According to r2SCAN+SOC, CoPd12Zn3 [P4/mmm] has an orbital magnetic moment of cobalt with spins along c of 0.080 Bohr magnetons and a Co orbital moment for magnetization along the a axis of 0.081 Bohr magnetons. According to r2SCAN, IrNaO6Pr2 [P21/c] has an electron effective mass in a direction tilted 4 degrees from the c axis of 5.3 m0, a conduction-band effective mass 4° off the bc-plane normal of 13 m0 and an electron mass parallel to the b-axis of 32 m0. At the r2SCAN level, Th3Ga2 [P4/mbm] shows a μ_0M of 0.11 T and a spin polarisation at the Fermi level of 5 %. According to r2SCAN, ErFeB4 [Pbam] has a K_0 of 206 GPa. At the r2SCAN+rVV10 level, Br3Cs2ISn [I4mm] shows an electron effective mass for density of states calculations of 0.75 m0, an effective DOS N_c (T = 300 K) of 1.6e+19 per cm³, a gap to the next-higher conduction band of 0.00 eV, an effective mass (holes) of 0.17 m0, a density of states effective mass of holes of 0.62 m0 and a valence-band effective DOS at 300 K of 1.2e+19 per cm³. According to r2SCAN, As2CaO6Pb2 [C2/m] has an E_above_hull of 30 meV per atom, a cohesive energy E_c of 4.47 eV per atom, a volumetric mass density of 6.50 g/cm³ and a ΔE_f with SOC of -1.646 eV per atom. At the r2SCAN level, Cu2In2La [C2/m] shows a K_0 of 74 GPa. According to r2SCAN+U, MgMnO7P2 [P-1] has an elastic stiffness constant C24 of -27.7 GPa, an elastic stiffness constant C25 of 5.5 GPa, an elastic stiffness constant C26 of -10.5 GPa, an elastic stiffness constant C34 of -45.4 GPa, an elastic stiffness constant C35 of 14.2 GPa and an elastic stiffness constant C36 of -17.8 GPa. At the r2SCAN level, Tl3OsF8 [P63mc] shows a maximum spin moment within an atomic sphere of 1.38 Bohr magnetons and a ΔE (lowest non-altermagnetic order minus lowest altermagnetic order) of -2.4 meV per magnetic atom. According to r2SCAN, O6Rb2TeZn2 [C2/m] has an electron effective mass for density of states calculations of 0.40 m0, an effective DOS N_c (T = 300 K) of 6.4e+18 per cm³, a gap to the next-higher conduction band of 2.66 eV, an effective mass (holes) of 3.4 m0, a density of states effective mass of holes of 8.2 m0 and a valence-band effective DOS at 300 K of 5.9e+20 per cm³. At the r2SCAN level, AuLiSe [Fddd] shows an E_above_hull of 14 meV per atom, a cohesive energy E_c of 3.25 eV per atom, a volumetric mass density of 7.27 g/cm³ and a ΔE_f with SOC of -0.729 eV per atom. At the r2SCAN level, GaO4Pt [I41md] shows a mean atoms-in-molecules (AIM) charge on Pt of 1.88 e, a mean atoms-in-molecules (AIM) charge on Ga of 2.05 e and a mean atoms-in-molecules (AIM) charge on O of -0.98 e. At the r2SCAN level, calcium disulfide [I4/mcm] shows a m_e* of 0.62 m0. According to r2SCAN, Sr8ZnIn2 [C2/m] has a net magnetic moment μ of 0.00 μB/atom. At the r2SCAN level, Al5Au3Mg2 [Cmc21] shows a partial DOS of Au 5d states at E_F per eV and Au atom of 0.058 and a partial DOS of Al 3p states at E_F per eV and Al atom of 0.31. According to r2SCAN, Ti3ZnC2 [P63/mmc] has a CIE 1976 lightness of 70, an a* coordinate in CIELAB color space of 2, a b* of -8 and a metric chroma C*_ab of 9. At the r2SCAN+U shifted to the HSE06 gap level, O8P2TlU [P-3m1] shows a direct absorption onset at α = 1 μm⁻¹ of 4.09 eV, a calculated onset–gap separation (E_onset − E_gap) of 0.22 eV, a direct absorption onset at α = 10 μm⁻¹ of 4.22 eV, a coefficient of direct absorption for 589 nm light of 0.00 per μm and a theoretical maximum power conversion efficiency of a 0.5 μm thick solar cell from direct absorption of 0.0 %. According to r2SCAN+rVV10, Cs2ScInBr6 [R-3] has a V/N of 36.8 Å^3/atom. According to r2SCAN, AuF6Rh [R-3] has a hydrostatic pressure coefficient of the energy gap of 22.9 meV/GPa, a calculated hydrostatic deformation potential of the gap (dE_g/dlnV) of -1.02 eV, a calculated dE_g^dir/d ln V of -1.02 eV, a volume dependence of the magnetic moment, ∂ln m/∂ln V of 0.02 and a bulk modulus B of 44.7 GPa. At the r2SCAN level, AgSn2SrZn [I-4m2] shows a mean atoms-in-molecules (AIM) charge on Sr of 1.41 e, a mean atoms-in-molecules (AIM) charge on Ag of -0.41 e, a mean atoms-in-molecules (AIM) charge on Zn of 0.04 e and a mean atoms-in-molecules (AIM) charge on Sn of -0.52 e. At the r2SCAN+rVV10 level, AgSb3 [R-3m] shows a partial DOS of Ag 4d states at E_F per eV and Ag atom of 0.084, a partial DOS of Sb 5s states at E_F per eV and Sb atom of 0.049 and a partial DOS of Sb 5p states at E_F per eV and Sb atom of 0.52. At the r2SCAN level, CuIrNSr2 [P4/mmm] shows a mean atoms-in-molecules (AIM) charge on Sr of 1.36 e, a mean atoms-in-molecules (AIM) charge on Ir of -0.44 e, a mean atoms-in-molecules (AIM) charge on Cu of -0.94 e and a mean atoms-in-molecules (AIM) charge on N of -1.34 e. At the r2SCAN level, Ni2Rh2W [C2/m] shows a DOS at the Fermi level (SOC included) of 1.16 per eV per atom and an E_coh with spin-orbit coupling of 5.53 eV per atom. According to r2SCAN, MnSSe4Zn4 [Imm2] has a ΔH_f of -0.89 eV per atom.